According to vdW-DF-cx, a freestanding sheet of ordered Sb₂S₁.₅Te₁.₅ (space group P2/m, no. 10) (2 ML) (remark: doubtful: the gap is so narrow that the bands may be crossed or inverted) has a calculated VBM–CBM gap of 0.06 eV.
At the DFT (r2SCAN) level, a (110)-oriented film of ScPt₂In (approx. thickness 9 Å, Mg instead of the outermost In) shows a calculated VBM–CBM gap of 0.00 eV.